| Formula | Case | Functional | Remark | E<sub>a</sub>(from adsorbed state, 250 °C) in the Arrhenius rate law [eV] | log k (base 10, k in s⁻¹) for the surface reaction from the adsorbed state at 250 °C | Decadic logarithm of the reverse reaction rate constant, k in s⁻¹, at 250 °C | log10 of the reaction probability at 250 °C |
|---|---|---|---|---|---|---|---|
| methyl-terminated amorphous SiO<sub>2</sub> with residual OH (2.8 Si-CH<sub>3</sub> and 1.4 OH per nm²), a model of SiOCH | reaction O-H* + SiH3Cl → O-SiH3* + HCl, in-plane cell area 1.45 nm², pressure of the gas 10 Pa | transition-state theory on ωB97M-V//r²SCAN+rVV10 | r2SCAN+rVV10 missed its lab check on sticking probabilities; one patch of a glass that a learned potential made; the slab may have a lower form | 1.05 | 1.4 | 0.6 | -10.4 |